First-principles data

| formula | space group | method | result |
|---|---|---|---|
| ScZnAgSe3 | Cm | r2SCAN | volume 26.0 Å³/atom |
| AlSc4N5 | Immm | OFR2 | hole mass (harmonic mean over directions) 0.374 m_e |
| Li2TiF6 (lithium hexafluorotitanate) | P-31m | PBEsol | static dielectric constant 11.4 |
| Cu2Ni | C2/m | EAM (force field) | lowest optical phonon at the zone centre (negative if imaginary) 144.8 cm⁻¹ |